DFT results

When orthorhombic Sn2SSe3 (Pmn2_1) is calculated with rev-vdW-DF2 (remark: doubtful), the orientationally averaged effective hole mass (harmonic average) is 1.023 m_e.